{"formula": "trigonal Hf3S4Se2", "sg": "P31m, #157", "case": "S_Se^0, 27-atom cell, from the pure elements", "xc": "rVV10", "defect formation energy [eV]": -0.6}
{"formula": "cubic ZrAuZn2", "sg": "F-43m, #216", "xc": "PET-OMat-S (machine-learned potential)", "bulk modulus [GPa]": 113}
{"formula": "trigonal RaAs2O6", "sg": "P-31m, #162", "case": "V_O^0, 27-atom cell, from the pure elements", "xc": "HSE", "defect formation energy [eV]": 4.1}
{"formula": "rhombohedral In3Se", "sg": "R-3m, #166", "xc": "r2SCAN+D3(BJ)", "density of states within about 0.2 eV of the Fermi level [states/eV per atom]": 0.361, "mean Fermi velocity [10⁵ m/s]": 8.935}
{"formula": "orthorhombic K4Ag2SbBi", "sg": "Amm2, #38", "xc": "r²SCAN", "volume [Å³ per atom]": 35}
{"formula": "cubic WRhNi4", "sg": "F-43m, #216", "xc": "GGA-PBEsol", "density of states within about 0.4 eV of the Fermi level [states/eV per atom]": 1.048}
{"formula": "modified-fluorite ruthenium dioxide", "case": "Hf_Ru, 1 in 8", "xc": "HSE", "density of states within about 0.4 eV of the Fermi level [states/eV per atom]": 0.285}
{"formula": "CoCr2Se4", "sg": "C2/m", "case": "(110) surface, 10.2 Å film", "xc": "r2SCAN+rVV10", "density of states within about 0.2 eV of the Fermi level [states/eV per atom]": 0.366, "spin polarisation near the Fermi level [%]": 66.19, "largest spin moment on one atom [μB]": 3.120}
{"formula": "trigonal W3SnS7Se", "sg": "P3m1, #156", "case": "Bi_S (site 7 of 7), 1 in 21", "xc": "HSE", "density of states within about 0.4 eV of the Fermi level [states/eV per atom]": 0.144}
{"formula": "tetragonal ordered Hf0.5Ti0.5Rh3", "sg": "P4/mmm, #123", "xc": "HSE", "density of states within about 0.4 eV of the Fermi level [states/eV per atom]": 0.572}
{"formula": "Fe3Co4Pt", "sg": "I4/mmm", "case": "neutral Co vacancy, 32-atom cell, from the pure elements", "xc": "GGA-PBEsol", "defect formation energy [eV]": 1.4}
{"formula": "monoclinic SrHfP2O8", "sg": "C2/m, #12", "case": "V_O^0 (site 1 of 3), 36-atom cell", "xc": "HSE", "calculated widest gap near the Fermi level [eV]": 5.124, "calculated gap between filled and empty levels [eV]": 5.124}
{"formula": "γ-CuTi-type TiAg", "case": "Ni_Ag, 6.25% Ni", "xc": "GGA-PBEsol", "density of states within about 0.4 eV of the Fermi level [states/eV per atom]": 0.585}
{"formula": "monoclinic Zr6FeZn", "sg": "C2/m, #12", "case": "V_Zn^0, 32-atom cell", "xc": "GGA-PBEsol", "density of states within about 0.4 eV of the Fermi level [states/eV per atom]": 0.992, "spin polarisation near the Fermi level [%]": 0.21, "net spin moment of the cell [μB]": 1.003, "largest spin moment on one atom [μB]": 0.424}
{"formula": "Pt4Ag", "case": "(101) surface slab, about 10 Å thick ({531} on the underlying cubic axes), with Ni for the outermost Pt", "xc": "HSE", "remark": "doubtful", "work function [eV]": 4.5}
{"formula": "CaMgSbI", "case": "Bi_Ca in a sheet, 1 in 8", "xc": "HLE17", "remark": "doubtful", "work function [eV]": 5.3}
{"formula": "tetragonal VGa3(100) surface", "sg": "I4/mmm, #139", "case": "9.2 Å film", "xc": "r²SCAN", "work function [eV]": 4.6}
{"formula": "tetragonal VMn5Ga4", "sg": "P4/mmm, #123", "xc": "WC", "remark": "doubtful", "calculated band gap [eV]": 0.0}
{"formula": "hexagonal Mg3Ir2CuIn3", "sg": "P-62m, #189", "xc": "r²SCAN", "lattice constant a [Å]": 7.623, "lattice constant c [Å]": 3.165}
{"formula": "hexagonal Ti5Co(10-10) surface", "sg": "P63/mmc, #194", "case": "9.4 Å film", "xc": "GGA-PBEsol", "work function [eV]": 3.9}
{"formula": "tetragonal PuRu2Si2", "sg": "I4/mmm, #139", "case": "In_Si, 1 in 10", "xc": "GGA-PBEsol", "lattice constant a [Å]": 4.129, "lattice constant c [Å]": 9.786, "mean distance from the doped site to its 5 nearest neighbours [Å]": 2.605, "change in volume per atom [%]": 2.507}
{"formula": "tetragonal BaIrGe(100) surface", "sg": "P4/nmm, #129", "case": "4.2 Å film", "xc": "MACE-MPA-0 (machine-learned potential)", "surface energy [J/m²]": 0.7}
{"formula": "MgCdZn2O4", "sg": "Cmmm", "xc": "HSE", "calculated widest gap near the Fermi level [eV]": 2.597, "calculated gap between filled and empty levels [eV]": 2.597}
{"formula": "CrPdAs", "sg": "P-62m", "case": "(10-10) surface, 11.2 Å film", "xc": "r²SCAN", "surface energy [J/m²]": 1.0}
{"formula": "BaPt4Si4", "sg": "I4/m", "case": "(001) surface, 4.6 Å film", "xc": "MS0", "remark": "doubtful: it includes the strain energy of another functional's geometry", "surface energy [J/m²]": 1.2}
{"formula": "orthorhombic NbW3S2Se6", "sg": "Imm2, #44", "case": "V_W^0 (next to 6 Se), 24-atom cell", "xc": "BEEF-vdW", "density of states within about 0.4 eV of the Fermi level [states/eV per atom]": 0.460}
{"formula": "tetragonal Y2ZnAl", "sg": "P4/mmm, #123", "xc": "GGA-PBEsol", "lowest optical phonon at the zone centre (negative if imaginary) [cm⁻¹]": 117.0}
{"formula": "monoclinic CaBiO2Cl(010) surface", "sg": "P21/m, #11", "case": "6.1 Å film", "xc": "GGA-PBEsol", "ionization potential [eV]": 5.4}
{"formula": "stannite-type Cu2CdSnTe4", "case": "Al_Cd, 1 in 4", "xc": "HSE", "remark": "doubtful: it includes the strain energy of another functional's geometry", "substitution energy [eV]": 0.5}
{"formula": "orthorhombic Ba2SrO3", "sg": "Immm, #71", "xc": "r²SCAN", "shear modulus (Hill average) [GPa]": 42.31, "Young's modulus (Hill average) [GPa]": 107.9, "Poisson's ratio (Hill average)": 0.275, "longitudinal speed of sound in a polycrystal [km/s]": 4.891, "transverse speed of sound in a polycrystal [km/s]": 2.724, "elastic Debye temperature [K]": 333.2}
{"formula": "hexagonal BaPd3Ga2", "sg": "P6/mmm, #191", "case": "V_Ba^0, 36-atom cell", "xc": "GGA-PBEsol", "density of states within about 0.4 eV of the Fermi level [states/eV per atom]": 0.302}
{"formula": "orthorhombic Ca7MgC16", "sg": "Fmmm, #69", "xc": "r²SCAN", "remark": "doubtful: the cell and its end members may not have kept one structure", "energy of mixing from MgC2 and CaC2 in the P42/mnm structure [meV/atom]": 6.348}